DFT results

Calculations on the complex formed by the H interstitial and Al replacing Ti (Hᵢ–Al(Ti)) in anatase titania (charge +1, spin 1/2, about Cs symmetry, nucleus: Ti with 6 O at 1.85 to 2.08 Å, 2.08 Å from the atom with the most spin) with r2SCAN on HSE06 geometries (remark: a lower, rearranged state exists; in a test radical the isotropic part was over 25% off the all-electron value) yield an A_iso(⁴⁷Ti) of 4.80 MHz and a dipolar hyperfine constant T for ⁴⁷Ti (A∥ = a_iso + 2T) of -0.24 MHz.